| formula | symmetry | case | theory | remark | result |
|---|---|---|---|---|---|
| InGa5P6 | P2 | neutral antisite In on the Ga sublattice (site 1 of 3), pure-element reservoirs, 24-atom supercell | SOGGA | - | defect formation enthalpy ΔHf 0.62 eV |
| KRb2Pb2Cl8 | P-1 | - | PBEsol | doubtful: the average over energy may be far from the value at the Fermi level itself, and can even change the other way | near-Fermi-level density of states (DOS, window half-width ≈ 0.4 eV) 0.312 states/eV per atom |
| TiNb3 | Fm-3m | (110)-oriented surface, 9.2 Å thin film | HSE06 | - | E_vac − EF 4.58 eV |
| BaSr4Ca | P4/mmm | - | LDA | - | near-Fermi-level density of states (DOS, window half-width ≈ 0.2 eV) 1.319 states/eV per atom |